{"compound": "BeZnTe2", "space_group": "P3m1, #156", "method": "PBEsol", "lattice constant a [Å]": 4.115, "lattice constant c [Å]": 6.813, "density [g/cm³]": 5.477, "mean distance to the nearest neighbour [Å]": 2.487}
{"compound": "SrTiO3", "space_group": "Amm2, #38", "system": "under an applied pressure of 6 GPa", "lab value": "SrTiO3 (Pm-3m) at ambient pressure: density 5.123 g/cm³ (298 K)", "method": "PBEsol", "lattice constant a [Å]": 3.857, "lattice constant b [Å]": 5.455, "lattice constant c [Å]": 5.454, "density [g/cm³]": 5.311, "mean distance to the nearest neighbour [Å]": 2.085, "change in volume [%]": -3.111}
{"compound": "Eu2Pd3P5", "space_group": "Ibam, #72", "method": "PBE+U", "lattice constant a [Å]": 9.858, "lattice constant b [Å]": 11.66, "lattice constant c [Å]": 6.317}
{"compound": "TlNiSnO4", "space_group": "P-3m1, #164", "method": "PBE+U", "lattice constant a [Å]": 6.190, "lattice constant c [Å]": 6.517}
{"compound": "GeSiO4", "space_group": "Cmmm, #65", "system": "[100] axis strained uniaxially by +1.5%", "method": "PBE", "lattice constant a [Å]": 6.218, "lattice constant b [Å]": 6.214, "lattice constant c [Å]": 2.786, "density [g/cm³]": 5.081, "mean distance to the nearest neighbour [Å]": 1.831, "shortest distance from O to its first shell of neighbours [Å]": 1.802}
{"compound": "CaTiB4C4", "space_group": "P4/m, #83", "method": "PBEsol", "lattice constant a [Å]": 5.282, "lattice constant c [Å]": 3.249, "density [g/cm³]": 3.283, "mean distance to the nearest neighbour [Å]": 1.714, "shortest distance from C to its first shell of neighbours [Å]": 1.502, "longest distance from C to its first shell of neighbours [Å]": 1.627}
{"compound": "MgZn5O6", "space_group": "P3m1, #156", "system": "[1-100] axis strained uniaxially by +1%", "method": "r2SCAN", "lattice constant a [Å]": 3.268, "lattice constant c [Å]": 15.55, "density [g/cm³]": 5.199, "mean distance to the nearest neighbour [Å]": 1.975, "shortest distance from O to its first shell of neighbours [Å]": 1.963, "longest distance from O to its first shell of neighbours [Å]": 1.989}
{"compound": "Cu5AuSn2", "space_group": "Amm2, #38", "system": "+0.5% (010) biaxial strain", "method": "PBEsol", "lattice constant a [Å]": 4.303, "lattice constant b [Å]": 5.660, "lattice constant c [Å]": 9.734, "density [g/cm³]": 10.54, "mean distance to the nearest neighbour [Å]": 2.636, "shortest distance from Cu to its first shell of neighbours [Å]": 2.573}